PET-OMat-S (machine-learned potential) gives a neutral V_P center (site 1 of 3) in triclinic InGaPAs (#1) (24-atom host supercell, chemical potentials taken from the elemental phases) a formation energy of 2.09 eV.